Compound, System, Method, Remark, C_Q(⁷¹Ga) [MHz]
low-density a-InGaZnO4 (ρ = 4.75 g/cm³), "Ga atom (bonded to 4 O; 3.37 Å from the defect) at an O vacancy holding two H (charge +2; as one H on metal and a hydroxyl; the missing O was bonded to 2 In, 1 Ga and 1 Zn; nearest metals Ga at 1.9 Å, In at 2.2 Å, In at 2.6 Å, Zn at 2.6 Å and Zn at 3.5 Å)", LAK on r²SCAN geometries, such values missed their lab check; a learned potential made the glass, 14.2